Compound	Symmetry	Case	Method	Remark	Result	measured
CoP2RuSc	I-4m2	-	MACE-MPA-0 (machine-learned potential)	-	VRH shear modulus G 66.15 GPa; Young's modulus E in the Hill approximation 175.3 GPa; elastic tensor component C11 265.1 GPa; elastic tensor component C12 116.7 GPa; elastic tensor component C13 117.7 GPa; elastic tensor component C33 266.8 GPa	-
Al4Pt3TiY2	P-4m2	neutral Al monovacancy (V_Al) (site 3 of 3), 30-atom simulation cell	r2SCAN	-	density of states within about 0.4 eV of the Fermi energy 0.662 states/eV per atom	-
CNNb2	Imm2	-	LDA	-	density of states within about 0.4 eV of the Fermi energy 0.508 states/eV per atom	-
Mo2Si4V9Zr	P1	long dopant–dopant distance	PBEsol	doubtful: the cells may differ in a second way, such as a distortion that only some of them made, so their differences needn't come from the stated change	E(pair) − E(isolated defects) -0.514 eV	-
Ca2Pd3Zn	R-3m	neutral Zn monovacancy (V_Zn), 24-atom simulation cell	rMS-RPBEl	-	density of states within about 0.4 eV of the Fermi energy 0.383 states/eV per atom	-
IrN2Sr2	I4/mmm	(001) slab, thickness t = 12.4 Å	HSE06	-	density of states within about 0.2 eV of the Fermi energy 0.566 states/eV per atom	-
Pb2Sn6Se7S	Cm	-	SOGGA	doubtful: it includes the strain energy of another functional's geometry	energy of mixing ΔE_mix (reference states: PbSn3S4 and PbSn3Se4, both in space group Pm) 3.444 meV atom⁻¹	-
Be2Cu4PS7Sn2	Imm2	close dopant pair	r2SCAN	doubtful	E(pair) − E(isolated defects) 0.137 eV	-
N2ScY	Pmmm	neutral Sc monovacancy (V_Sc) (site 2 of 2), 24-atom simulation cell	TASK	doubtful: the moment doesn't fit the electron count, so bands are partly filled on this k-mesh	total magnetization of the cell 2.824 Bohr magnetons; largest atomic spin magnetic moment 0.378 Bohr magnetons	-
S3Sc2	Fddd	(001) slab, thickness t = 5.5 Å	LDA	-	calculated Eg 1.47 eV	bulk S3Sc2 (Fddd): band gap = 2.8 eV
HfMg2O4	C2/m	(100) slab, thickness t = 15.8 Å	HSE06	-	surface energy γ 0.74 J m-2	-
CoNiZr2	P21/m	(100) slab, thickness t = 9.8 Å	HSE06	doubtful: it includes the strain energy of another functional's geometry	surface energy γ 1.61 J m-2	-
Sb4Sc5Se	Immm	(001) slab, thickness t = 10.1 Å	LDA	-	E_vac − EF 4.26 eV	-
Ga2Mg5Rh4	P-1	-	r²SCAN+D3(BJ)-ATM+SOC	doubtful: it includes the strain energy of another functional's geometry	heat of formation -0.54 eV/atom	-
AlAs6Ga3In2	Pmm2	Sn substitutional on As (Sn_As) (site 4 of 4), 1/12 substitution	HSE06	-	calculated gap between the highest occupied and lowest unoccupied levels 0.000 eV	-
In3Te3Y10	P-62m	neutral Te monovacancy (V_Te), 32-atom simulation cell	SG4	-	density of states within about 0.4 eV of the Fermi energy 0.924 states/eV per atom	-
Co5Pd	P-3m1	-	BLYP	-	density of states within about 0.4 eV of the Fermi energy 1.005 states/eV per atom; spin polarization near EF -51.06 %; largest atomic spin magnetic moment 1.724 Bohr magnetons	-
CsKMgS4Sn	I222	-	GAM	-	electron band mass 0.40 mₑ	-
AuCu5Ga2	I4/mmm	Fe substitutional on Cu (Fe_Cu) (next to 8 Cu and 4 Ga), 1/20 substitution	r2SCAN	-	lattice parameter a 5.319 angstrom; length of lattice vector c 7.405 angstrom; average distance from the impurity site to the 12 nearest atoms 2.649 angstrom; relative change in mean atomic volume 0.162 %	-
Co2Cu3Hf3	P-62m	-	r2SCAN	-	density of states within about 0.4 eV of the Fermi energy 0.699 states/eV per atom	-
AsO12Sb3Zn6	Pc	-	r2SCAN	-	relative permittivity εr (electronic contribution, averaged over directions) 3.566; zero-frequency electronic refractive index (directional average) 1.888	-
Co3Pt	I4/mmm	-	HSEsol	-	calculated Eg 0.00 eV	-
CGe3Si3Sn	Pmm2	-	HISS	-	density of states within about 0.4 eV of the Fermi energy 0.084 states/eV per atom	-
Mo2Ta3W3	Immm	(100) slab, thickness t = 8.0 Å	vdW-DF3-opt2	-	calculated Eg 0.00 eV	-
CSiV3	Pnma	(001) slab, thickness t = 22.2 Å	rev-vdW-DF2	doubtful: it includes the strain energy of another functional's geometry	surface energy γ 2.99 J m-2	-
CsNa2As	Pmmn	neutral As vacancy, 32-atom cell	HISS	-	total magnetization of the cell 1 Bohr magnetons; largest atomic spin magnetic moment 0.049 Bohr magnetons	-
Ni7Ru	Fm-3m	Mn substitutional on Ru (Mn_Ru), 1/4 substitution	r2SCAN	-	lattice parameter a 7.069 angstrom; average distance from the impurity site to the 12 nearest atoms 2.495 angstrom; relative change in mean atomic volume -0.617 %	-
BaMnPtO6	P312	(11-20) surface, 7.7 Å film	PBEsol	-	magnetic moment per atom 0.11 μB per atom	-
Ba2SrRuO5	Immm	-	SevenNet-0 (machine-learned potential)	-	highest zone-center phonon frequency of the computed cell 531.9 cm⁻¹	-
BaMgGe	P213	-	SevenNet-l3i5 (machine-learned potential)	-	heat of formation -0.47 eV/atom	-
CrInMo4V6	Imm2	-	SevenNet-l3i5 (machine-learned potential)	-	isotropic aggregate VS 2.354 km/s; Debye temperature (elastic) 324.6 K	-
HgMgSe2	Pna21	(100) slab, thickness t = 11.1 Å	HSE06	-	ionization energy 6.34 eV	-